DFT results

Calculations on Cd substituting for Pt in Pt2B (space group P63/mmc) (1 in 16) with DFT (r2SCAN) yield a density of states within about 0.4 eV of the Fermi level of 0.398 states/eV per atom.
Calculations on Ta substituting for Zr (site 2 of 5) in Hf3Zr5N8 (space group P3m1) (6.67% Ta) with BEEF-vdW yield a density of states within about 0.4 eV of the Fermi level of 0.275 states/eV per atom.
Calculations on Mn replacing Fe in Fe2AlSi (space group P4/mmm) (1 in every 16 substituted) with SOGGA yield a density of states within about 0.4 eV of the Fermi level of 0.770 states/eV per atom, a spin polarisation near the Fermi level of -6.83 %, a net spin moment of the cell of 3.281 μB and a largest spin moment on one atom of 2.074 μB.
Calculations on delta1-MoN with MS0 yield a density of states within about 0.4 eV of the Fermi level of 0.548 states/eV per atom.
With HSE12, we obtain for Co substituting for Ir in Ca3Ir2Ge4 (space group C2/m) (1 in 8) a density of states within about 0.4 eV of the Fermi level of 0.314 states/eV per atom.
With DFT (r2SCAN), we obtain for Au substituting for Al in B2 RuAl (space group Pm-3m) (1 in 16) a density of states within about 0.4 eV of the Fermi level of 0.761 states/eV per atom.
Calculations on In substituting for Si (5-fold site) in Ca2Pt4GaSi3 (space group C222) (1 in 9) with optPBE-vdW yield a density of states within about 0.4 eV of the Fermi level of 0.432 states/eV per atom.
Calculations on D022 VPd3 with HSEsol yield a density of states within about 0.4 eV of the Fermi level of 0.382 states/eV per atom, a spin polarisation near the Fermi level of 13.84 % and a largest spin moment on one atom of 1.228 μB.
Calculations on a neutral W vacancy (next to 4 Mo, 4 Ni and 4 W) in W3Mo3Ni2 (space group P4mm) (simulation box of 32 atoms) with DFT (r2SCAN) yield a density of states within about 0.4 eV of the Fermi level of 0.873 states/eV per atom.
Calculations on Zr6IrSb2 (space group P31m) with r²SCAN+SOC yield a density of states within about 0.4 eV of the Fermi level of 0.732 states/eV per atom.
Calculations on V12AsP3 (space group Fm-3) with mBEEF yield a density of states within about 0.4 eV of the Fermi level of 0.722 states/eV per atom.
Calculations on a neutral Ge self-interstitial in Ge10SiC (space group Cm) (simulation box of 36 atoms) with DFT (PBEsol) (remark: doubtful: the average over energy may be far from the value at the Fermi level itself, and can even change the other way) yield a density of states within about 0.4 eV of the Fermi level of 0.108 states/eV per atom.
With OFR2, we obtain for Y substituting for Ti in rock-salt TiN (space group Fm-3m) (1 in 16) a density of states within about 0.4 eV of the Fermi level of 0.394 states/eV per atom.
Calculations on a neutral Ni vacancy (next to 10 Ni and 2 Sb) in Ni8Sb (space group I4/mmm) (simulation box of 27 atoms) with DFT (r2SCAN) yield a density of states within about 0.4 eV of the Fermi level of 1.057 states/eV per atom, a spin polarisation near the Fermi level of -59.23 %, a net spin moment of the cell of 11.39 μB and a largest spin moment on one atom of 0.661 μB.
Calculations on a neutral Y-on-Rh antisite defect in Y3Rh2AgIn3 (space group P31m) (simulation box of 27 atoms) with DFT (r2SCAN) yield a density of states within about 0.4 eV of the Fermi level of 0.564 states/eV per atom.
Calculations on Hf replacing Zr (site 1 of 2) in Zr3NbC4 (space group Cmmm) (1 in every 12 substituted) with BEEF-vdW yield a density of states within about 0.4 eV of the Fermi level of 0.256 states/eV per atom.
With hybrid DFT (HSE06), we obtain for ZrPd6In (space group P4/mmm) a density of states within about 0.4 eV of the Fermi level of 0.191 states/eV per atom.
With r²SCAN+rVV10, we obtain for Cd replacing In (8-fold site) in SrFe2In3 (space group Cmcm) (1 in every 12 substituted) (remark: not the ground state) a density of states within about 0.4 eV of the Fermi level of 0.606 states/eV per atom, a spin polarisation near the Fermi level of -38.25 %, a net spin moment of the cell of 21.57 μB and a largest spin moment on one atom of 2.894 μB.
With HSE12, we obtain for a neutral Pt vacancy in NbRh2Pt (space group P4/mmm) (simulation box of 32 atoms) a density of states within about 0.4 eV of the Fermi level of 0.419 states/eV per atom.
Calculations on La2Pt3NiAl4 (space group P-4m2) with r²SCAN+rVV10 yield a density of states within about 0.4 eV of the Fermi level of 0.693 states/eV per atom.
Calculations on Y2Pt3AlSi4 (space group P-4m2) with optB88-vdW yield a density of states within about 0.4 eV of the Fermi level of 0.291 states/eV per atom.
Calculations on a neutral La self-interstitial in La6SnO12 (space group R-3) (simulation box of 38 atoms) with DFT (PBEsol) yield a density of states within about 0.4 eV of the Fermi level of 0.730 states/eV per atom.
With DFT (PBEsol), we obtain for Ba2IrPtGe (space group P4/nmm) a density of states within about 0.4 eV of the Fermi level of 0.401 states/eV per atom.
Calculations on GaAl2N2As (space group P3m1) with SCAN yield a density of states within about 0.4 eV of the Fermi level of 0.114 states/eV per atom.